Calculated properties

Formula; Space group; System; measured; Theory; Remark; Result
Al3Ni; Pm-3m; -; -; MACE-MPA-0 (machine-learned potential); -; V/N 13.8 Å3/atom
spinel cadmium chromium sulfide; Fd3̄m; -; Debye temperature = 415 K (calorimetric, from heat capacity, 172-673 K); r2SCAN+rVV10; -; "Poisson's ratio (Voigt–Reuss–Hill average) 0.338; isotropic aggregate V_P 5.681 km s⁻¹; polycrystalline transverse sound velocity 2.810 km s⁻¹; Debye temperature derived from elastic moduli 350.6 K"
Pt4Bi3Sb5; R3; -; -; SCAN; doubtful: it includes the strain energy of another functional's geometry; mixing enthalpy with respect to Pa3̄ PtBi₂ and Pa3̄ PtSb₂ 9.940 meV atom⁻¹
Cd2Zn3S4Se; R3m; -; -; Stillinger-Weber (force field); -; "Hill-averaged shear modulus G_H 38.22 GPa; E_VRH 98.24 GPa; C11 128.7 GPa; C12 50.46 GPa; C13 47.69 GPa; C33 137.4 GPa"
BaSrMgTeO₆; F4̄3m; neutral magnesium interstitial (Mgᵢ), supercell of 40 atoms; -; HSE06@PBE; doubtful; calculated maximum gap around the Fermi energy 2.134 eV
CsRbSnI₆; F4̄3m; -; -; GGA-PBE; -; V/N 47.5 Å3/atom
vacancy-ordered double perovskite cesium hexachlorostannate; -; indium incorporated on the tin sublattice (In_{Sn}), 1/4 substitution; -; GGA-PBE; -; substitutional energy 1.58 eV
MoNbS₂Se₂; P6̄m2; phosphorus incorporated on the selenium sublattice (P_{Se}), 1/8 substitution; -; PBE+D3(BJ); -; substitutional energy 1.36 eV
anti-CdI2-type dititanium oxide (101̄0); -; d_slab = 10.2 Å; -; GGA-PBE; -; work function Φ 3.61 eV
MgCoO₂; Pmn2₁; neutral cobalt-on-magnesium antisite defect (Co_{Mg}), supercell of 32 atoms; -; GGA-PBE; not the ground state; "average outward breathing displacement of the defect's nearest neighbours 0.005 angstrom; maximum host-atom displacement 0.037 angstrom"
YNbO₄ (yttrium niobate); Imm2; (010) surface plane, d_slab = 9.9 Å; -; GGA-PBE; -; VBM depth below vacuum 6.68 eV
C49 hafnium disilicide; -; -; -; PW91; -; electronic DOS in a window of about ±0.2 eV centered on the Fermi energy 0.243 states/eV per atom
Mg3RuC4; Immm; (100) surface, 8.5 Å film; -; GGA-PBEsol; -; γ_surf 1.35 J m⁻²
Mo₆GaSb; Pm3̄; neutral molybdenum-on-gallium antisite defect (Mo_{Ga}), supercell of 32 atoms; -; PW91; -; electronic DOS in a window of about ±0.4 eV centered on the Fermi energy 0.650 states/eV per atom
Nb₂O₅ (niobium pentoxide); Pmmn; (010) surface plane, d_slab = 13.0 Å; Nb2O5 (phase not stated): electron affinity = 4.25 eV; GGA-PBEsol; -; electron affinity (EA) 4.62 eV
PbSi₃C₄; Pmm2; neutral copper interstitial defect (Cuᵢ), supercell of 32 atoms; -; GGA-PBEsol; -; maximum host-atom displacement 0.345 angstrom
TaWS2Se2; P-6m2; neutral Ta vacancy, 24-atom cell, from the pure elements; -; PBE+D3(BJ); -; formation enthalpy 5.71 eV
Al2PAs; R3m; neutral P-on-As antisite, 64-atom cell, from the pure elements; -; r²SCAN; -; formation enthalpy -0.25 eV
ordered Cd₀.₅Hg₀.₅S₀.₅Se₀.₅ (112̄0); P3m1; d_slab = 6.5 Å; -; r2SCAN+SOC; doubtful: it includes the strain energy of another functional's geometry; γ_surf 0.29 J m⁻²
marcasite iron disulfide; -; chlorine incorporated on the sulfur sublattice (Cl_{S}), 1/16 substitution; -; DFT-LDA; -; "length of lattice vector a 4.391 angstrom; length of lattice vector b 5.328 angstrom; cell parameter along the c axis 3.331 angstrom; doped-site bond distance d_avg, averaged over the 4 nearest neighbours 2.315 angstrom; lattice volume change on a per-atom basis 1.483 %"
HfSiO₄ (hafnium silicate); Cmmm; neutral vacant oxygen site (Va_{O}) (next to 2 Si), supercell of 24 atoms; undoped HfSiO4 (amorphous): band gap = 6.0 eV; GGA-PBEsol; -; "calculated maximum gap around the Fermi energy 1.991 eV; calculated electronic gap between occupied and empty levels 0.217 eV"
ordered Sn₀.₅Si₀.₅C; P4̄m2; -; -; optB88-vdW; -; "Hill-averaged shear modulus G_H 126.6 GPa; E_VRH 300.2 GPa; highest Γ-point phonon frequency of the simulation cell 686.9 cm^-1; mixing enthalpy with respect to F4̄3m SiC and F4̄3m SnC 123.2 meV atom⁻¹; Poisson's ratio (Voigt–Reuss–Hill average) 0.185; isotropic aggregate V_P 7.828 km s⁻¹"
AlSb (aluminum antimonide); I4̄m2; neutral vacant aluminum site (Va_{Al}), biaxially strained by +1.6% in the (001) plane, supercell of 54 atoms, aluminum-rich; -; PET-OMat-S (machine-learned potential); -; formation enthalpy 2.41 eV
MgBeO2; Cm; -; -; GGA-PBE; -; V/N 9.4 Å3/atom